Calculated properties

DFT (PBEsol) gives S incorporated on the P sublattice in zinc-blende AlP (net charge +1 e) a radial distance R of the 4 nearest Al atoms from S of 2.43 Å and a force constant k of the S–Al stretch (4 nearest Al atoms) of 2.8 eV/Å².

DFT (r2SCAN) predicts that S incorporated on the N sublattice in 2H-AlN (net charge +1 e) has a radial distance R of the 3 nearest Al atoms from S of 2.20 Å, a force constant k of the S–Al stretch (3 nearest Al atoms) of 9.8 eV/Å², a distance between S and its 4th closest Al neighbour of 2.26 Å and a bond-stretching force constant k between S and its 4th closest Al atom of 6.9 eV/Å².